DFT results

Compound; System; Functional; Remark; Result
the reaction N(CH3)2* + N2H4* → HN(CH3)2* + NH2NH* on Mo(321); -; harmonic transition-state theory on rev-vdW-DF2; "this method missed its lab check on barriers; a much lower path may exist"; "log10 k_fwd (s⁻¹ per site, unit coverages) at 200 °C 1.6; log10 k_fwd (s⁻¹ per site, unit coverages) at 300 °C 3.4; log10 k_fwd (s⁻¹ per site, unit coverages) at 400 °C 4.8; log10 of the backward rate constant in site⁻¹ s⁻¹ at 300 °C and unit coverages 4.3"
CCHCHCHCHC(ads) → CCHCHCHCC(ads) + H(ads) on Ir(111) at an O precoverage of 5.8 nm⁻²; slab cell with a surface area of 1.03 nm²; harmonic transition-state theory on rev-vdW-DF2; "this method missed its lab check on clean surfaces' barriers; the barrier may be too high, as the path starts above the reactants' lowest state"; "log10 k_fwd (s⁻¹) at 200 °C -4.4; log10 k_fwd (s⁻¹) at 300 °C -1.4; log10 k_fwd (s⁻¹) at 400 °C 0.8; log10 of the backward rate constant in site⁻¹ s⁻¹ at 300 °C and unit coverages 1.7"
Ti(HI)(NH)I* fragmentation step giving Ti(NH)I* + HI* on a TiN(100) slab with an N/Ti mixed termination; -; harmonic transition-state theory on rev-vdW-DF2; this method missed its lab check on barriers; "log10 k_fwd (s⁻¹) at 200 °C 9.9; log10 k_fwd (s⁻¹) at 300 °C 10.5; log10 k_fwd (s⁻¹) at 400 °C 10.9; log10 of the backward rate constant in site⁻¹ s⁻¹ at 300 °C and unit coverages 12.6"
loss of one H atom from adsorbed Si₃H₈ to the surface, forming SiH₃SiH₂SiH₂* and H*, on Si-terminated Mo₃Si(110); -; harmonic transition-state theory on rev-vdW-DF2; "this method missed its lab check on barriers; it probably has a faster way to split"; "log10 k_fwd (s⁻¹) at 200 °C 11.9; log10 k_fwd (s⁻¹) at 300 °C 12.2; log10 k_fwd (s⁻¹) at 400 °C 12.4; log10 of the reactive sticking probability at 300 °C 0.0"
the reaction Co(Cp)* → Co(cyclo[CCHCHCHCH])* + H* on Al/Co-terminated CoAl(110); -; harmonic transition-state theory on rev-vdW-DF2; this method missed its lab check on barriers; "log10 k_fwd (s⁻¹) at 200 °C 2.7; log10 k_fwd (s⁻¹) at 300 °C 4.3; log10 k_fwd (s⁻¹) at 400 °C 5.5; log10 of the backward rate constant in site⁻¹ s⁻¹ at 300 °C and unit coverages 6.8"
the reaction Mo(HCl)N* → MoN* + HCl* on Mo/N-terminated β-Mo2N(001); -; harmonic transition-state theory on optB88-vdW//rev-vdW-DF2; the same calculation in rev-vdW-DF2 missed its lab check on barriers; "log10 k_fwd (s⁻¹) at 200 °C 9.3; log10 k_fwd (s⁻¹) at 300 °C 9.9; log10 k_fwd (s⁻¹) at 400 °C 10.3; log10 of the backward rate constant in site⁻¹ s⁻¹ at 300 °C and unit coverages 11.3"
reaction of adsorbed cyclo[C(C(C)(CH₃))CHCHC(CH₂)CHCH] with adsorbed O to adsorbed cyclo[C(C(C)(CH₃))CHCHC(CH)CHCH] and OH on Ru(101̄1); -; harmonic transition-state theory on optB88-vdW//rev-vdW-DF2; the same calculation in rev-vdW-DF2 missed its lab check on barriers; "log10 k_fwd (s⁻¹ per site, unit coverages) at 200 °C -0.7; log10 k_fwd (s⁻¹ per site, unit coverages) at 300 °C 1.7; log10 k_fwd (s⁻¹ per site, unit coverages) at 400 °C 3.4; log10 of the backward rate constant in site⁻¹ s⁻¹ at 300 °C and unit coverages 6.6"
the reaction SiCl3CH2CHCH2* → CH2CHCH2* + SiCl3* on Ni/Si-terminated NiSi(111); -; harmonic transition-state theory on optB88-vdW//rev-vdW-DF2; "the same calculation in rev-vdW-DF2 missed its lab check on barriers; only an estimate, as no saddle converged"; "log10 k_fwd (s⁻¹) at 200 °C -8.9; log10 k_fwd (s⁻¹) at 300 °C -4.9; log10 k_fwd (s⁻¹) at 400 °C -2.1; log10 of the backward rate constant in site⁻¹ s⁻¹ at 300 °C and unit coverages -13.3; log10 of the reactive sticking probability at 300 °C -8.3"
WCl₅* + H* → WCl₄* + HCl* on W(110); -; harmonic transition-state theory on optB88-vdW//rev-vdW-DF2; "the same calculation in rev-vdW-DF2 missed its lab check on barriers; the barrier may be far too high, as the path may not begin at the reactant's lowest pose; only an estimate, as no saddle converged"; "log10 k_fwd (s⁻¹ per site, unit coverages) at 200 °C -9.0; log10 k_fwd (s⁻¹ per site, unit coverages) at 300 °C -4.7; log10 k_fwd (s⁻¹ per site, unit coverages) at 400 °C -1.6; log10 of the backward rate constant in site⁻¹ s⁻¹ at 300 °C and unit coverages 7.0"
Rh(C₂H₅)(CO)₂(a) → Rh(CO)₂(a) + C₂H₅(a) on the rhodium (111) surface; -; harmonic transition-state theory on RPBE//rev-vdW-DF2; -; "log10 k_fwd (s⁻¹) at 200 °C 5.7; log10 k_fwd (s⁻¹) at 300 °C 6.9; log10 k_fwd (s⁻¹) at 400 °C 7.7; log10 of the backward rate constant in site⁻¹ s⁻¹ at 300 °C and unit coverages 7.7"
elementary step SiH₂OCH(CH₂N(CH₃)₂)(CH₃)* → SiH₂* + dmap* over Si-terminated NiSi₂(111); dmap: 1-dimethylamino-2-propoxide; harmonic transition-state theory on optB88-vdW//rev-vdW-DF2; the same calculation in rev-vdW-DF2 missed its lab check on barriers; "log10 k_fwd (s⁻¹) at 200 °C 5.3; log10 k_fwd (s⁻¹) at 300 °C 6.8; log10 k_fwd (s⁻¹) at 400 °C 7.9; log10 of the backward rate constant in site⁻¹ s⁻¹ at 300 °C and unit coverages 7.0"
reaction AlH* → Al* + H* on Al-terminated γ-TiAl(110); -; harmonic transition-state theory on rev-vdW-DF2; this method missed its lab check on barriers; "log10 k_fwd (s⁻¹) at 200 °C 2.7; log10 k_fwd (s⁻¹) at 300 °C 4.5; log10 k_fwd (s⁻¹) at 400 °C 5.7; log10 of the backward rate constant in site⁻¹ s⁻¹ at 300 °C and unit coverages 6.0"
loss of one I atom from adsorbed AlClI to the surface, forming AlCl* and I*, on Al-terminated Al₃Ti(110); -; harmonic transition-state theory on optB88-vdW//rev-vdW-DF2; the same calculation in rev-vdW-DF2 missed its lab check on barriers; "log10 k_fwd (s⁻¹) at 200 °C 10.5; log10 k_fwd (s⁻¹) at 300 °C 10.8; log10 k_fwd (s⁻¹) at 400 °C 11.1; log10 of the backward rate constant in site⁻¹ s⁻¹ at 300 °C and unit coverages 12.5"
CH₃C* ⟶ CH₂C* + H* at the Ni-terminated (100) facet of δ-phase Ni₂Si (lattice constants b < a < c); -; harmonic transition-state theory on rev-vdW-DF2; this method missed its lab check on barriers; "log10 k_fwd (s⁻¹) at 200 °C 9.3; log10 k_fwd (s⁻¹) at 300 °C 10.0; log10 k_fwd (s⁻¹) at 400 °C 10.4; log10 of the backward rate constant in site⁻¹ s⁻¹ at 300 °C and unit coverages 9.2"
dissociation of adsorbed SiH₃F into adsorbed SiH₂F and adsorbed H on the Ru/Si-terminated (110) surface of CsCl-type RuSi; -; harmonic transition-state theory on rev-vdW-DF2; "this method missed its lab check on barriers; it probably has a faster way to split"; "log10 k_fwd (s⁻¹) at 200 °C 10.0; log10 k_fwd (s⁻¹) at 300 °C 10.7; log10 k_fwd (s⁻¹) at 400 °C 11.1; log10 of the backward rate constant in site⁻¹ s⁻¹ at 300 °C and unit coverages 10.3; log10 of the reactive sticking probability at 300 °C 0.0"
reaction Ta(CH3O)N* → TaN* + CH3O* on N-terminated ε-TaN(10-11); -; harmonic transition-state theory on RPBE//rev-vdW-DF2; -; "log10 k_fwd (s⁻¹) at 200 °C -3.0; log10 k_fwd (s⁻¹) at 300 °C -0.4; log10 k_fwd (s⁻¹) at 400 °C 1.4; log10 of the backward rate constant in site⁻¹ s⁻¹ at 300 °C and unit coverages 5.3"
reaction O2* → 2 O* on Al-terminated RuAl(100) precovered with 16.7 O per nm²; slab cell with a surface area of 1.07 nm²; harmonic transition-state theory on optB88-vdW//rev-vdW-DF2; "the same calculation in rev-vdW-DF2 missed its lab check on clean surfaces' barriers; the surface itself rearranges; the layer rearranges into a lower form than its reference; it may split as it lands; the layer has a lower arrangement that the search missed; the barrier may be too high, as the path starts above the reactants' lowest state; counts from the reactant's rearranged layer; the top may be too high, as its layer is in a higher form than the reactant's; no saddle was found on the path"; "log10 k_fwd (s⁻¹) at 200 °C 10.6; log10 k_fwd (s⁻¹) at 300 °C 11.1; log10 k_fwd (s⁻¹) at 400 °C 11.5"
the reaction Pt(acac)2* + H* → Pt(acac)* + Hacac* on Si-terminated PtSi(011) (axes b < a < c); Hacac: acetylacetone (enol), acac: acetylacetonate; harmonic transition-state theory on rev-vdW-DF2; "this method missed its lab check on barriers; a much lower path may exist; DFT didn't follow the whole path"; "log10 k_fwd (s⁻¹ per site, unit coverages) at 200 °C -1.0; log10 k_fwd (s⁻¹ per site, unit coverages) at 300 °C 1.2; log10 k_fwd (s⁻¹ per site, unit coverages) at 400 °C 2.7; log10 of the backward rate constant in site⁻¹ s⁻¹ at 300 °C and unit coverages -19.7"
the reaction SiCH3* → CH3* + Si* on Si-terminated C49-TiSi2(021) (axes a < c < b); -; harmonic transition-state theory on optB88-vdW//rev-vdW-DF2; the same calculation in rev-vdW-DF2 missed its lab check on barriers; "log10 k_fwd (s⁻¹) at 200 °C -3.3; log10 k_fwd (s⁻¹) at 300 °C -0.5; log10 k_fwd (s⁻¹) at 400 °C 1.5; log10 of the backward rate constant in site⁻¹ s⁻¹ at 300 °C and unit coverages -0.6"
loss of one I atom from adsorbed CH₃I to the surface, forming CH₃* and I*, on Al-terminated Al₃Ta(110); -; harmonic transition-state theory on RPBE//rev-vdW-DF2; -; "log10 k_fwd (s⁻¹) at 200 °C 6.0; log10 k_fwd (s⁻¹) at 300 °C 7.2; log10 k_fwd (s⁻¹) at 400 °C 8.0; log10 of the backward rate constant in site⁻¹ s⁻¹ at 300 °C and unit coverages -7.1; log10 of the reactive sticking probability at 300 °C -7.8"
O-transfer step from adsorbed HCO to the Co(0001) surface, HCO* → CH* + O*; -; harmonic transition-state theory on optB88-vdW//rev-vdW-DF2; the same calculation in rev-vdW-DF2 missed its lab check on barriers; "log10 k_fwd (s⁻¹) at 200 °C 6.1; log10 k_fwd (s⁻¹) at 300 °C 7.3; log10 k_fwd (s⁻¹) at 400 °C 8.1; log10 of the backward rate constant in site⁻¹ s⁻¹ at 300 °C and unit coverages 0.1"
the reaction CH3CHCH2* → CH3CHCH* + H* on Mo/Si-terminated tetragonal MoSi2(110); -; harmonic transition-state theory on optB88-vdW//rev-vdW-DF2; the same calculation in rev-vdW-DF2 missed its lab check on barriers; "log10 k_fwd (s⁻¹) at 200 °C 8.0; log10 k_fwd (s⁻¹) at 300 °C 8.9; log10 k_fwd (s⁻¹) at 400 °C 9.6; log10 of the backward rate constant in site⁻¹ s⁻¹ at 300 °C and unit coverages 8.4; log10 of the reactive sticking probability at 300 °C -0.1"